Computed values

We ran HSE on interstitial H in Y3InO6 (R-3) and found that its transition level above valence band (+1/-1) is 3.71 eV and its transition level below conduction band (+1/-1) is 1.49 eV. When Ga replacing Ge (Ga_{Ge}) in GeNb2O6 (Cc, #9) is calculated with DD-RSH-CAM, the transition level above valence band (+1/0) is 1.90 eV, the transition level below conduction band (+1/0) is 1.18 eV, the transition level above valence band (0/-1) is 2.22 eV and the transition level below conduction band (0/-1) is 0.86 eV. We ran HSE on Si replacing Al (Si_{Al}) in AuAlSe2 (Ibam, #72) (remark: further charges may be stable) and found that its transition level above valence band (+1/-1) is 1.34 eV and its transition level below conduction band (+1/-1) is 0.70 eV. We ran DD-RSH-CAM on F on O's site in CaP4O11 (Cmce) (site 8f at 0 0.13 0.4) and found that its transition level above valence band (+1/-1) is 6.95 eV and its transition level below conduction band (+1/-1) is 3.87 eV.